Computed values

orthorhombic AuSn (No. 63) was studied in DFT (r2SCAN), where its partial DOS of Au 5d states at EF per eV and Au atom equals 0.11, its partial DOS of Sn 5s states at EF per eV and Sn atom equals 0.12 and its partial DOS of Sn 5p states at EF per eV and Sn atom equals 0.50.
rhombohedral Tl4La3NpS8 (No. 166) was studied in r2SCAN+rVV10, where its V/N equals 28.4 Å³/atom.
orthorhombic La6MgAg5 (No. 71) was studied in DFT (r2SCAN), where its worst-axis resistivity scaling figure of merit ρ0 × λ equals 20.5 ×10⁻¹⁶ Ω m².
Within DFT (r2SCAN), orthorhombic Ca2HfO4 (No. 55) is found to have a bandgap (r2SCAN, SOC not included) of 4.36 eV.